Q: What does ωB97X-D3(BJ) give for gas-phase ligand exchange between CuCl and GeH4 to form CuH and GeH3Cl?
A: The length of the newly formed Cu–H bond in the first product is 1.49 angstrom, the Mayer bond order (MBO) of the newly formed Cu–H bond in the first product is 1.02, the net atomic charge of Cu in the first product by Hirshfeld partitioning is 0.20 e, the interatomic distance R(Ge-Cl) of the newly created bond in the second product is 2.15 angstrom, the Mayer bond order (MBO) of the newly formed Ge–Cl bond in the second product is 1.01 and the Hirshfeld (stockholder) charge on the second product's Ge atom is 0.33 e.